Ti3TaAl8 (I4/mmm) by a learned potential, on a structure that the potential relaxed and DFT didn't → volume of the MLFF-optimized structure without DFT optimization 15.94 Å3/atom, formation energy from a machine-learning potential on its own relaxed structure without DFT relaxation -0.329 eV per atom, ΔE$_{MLIP}$ vs. competing phases (MLIP-relaxed, not DFT-relaxed) 73 meV/atom
CuFeS$_{4}$Si (I-4) by DFT-r2SCAN → calculated bandgap 0.7 eV
SrTi$_{4}$Zn (P-3m1), ISPIN = 1 by r2SCAN+rVV10 → mean atomic volume 23 Å3/atom
OsSTe (Pbca) by DFT-HSE06 → calculated bandgap 0.9 eV
Nb$_{2}$S$_{4}$V (Pnnm) by DFT-r2SCAN → mean atomic volume 17 Å3/atom
Ca$_{8}$O$_{32}$TeW$_{7}$(101) surface (P-4) by DFT-r2SCAN → E$_{surf}$ 0.7 J m⁻²
AlGe$_{2}$Se (P-3m1) by r2SCAN+rVV10 → magnetic moment 0.0 Bohr magnetons per atom
RbGa2Al5O2N6 (I-4m2) by r2SCAN+rVV10 → magnetic moment 0.0 Bohr magnetons per atom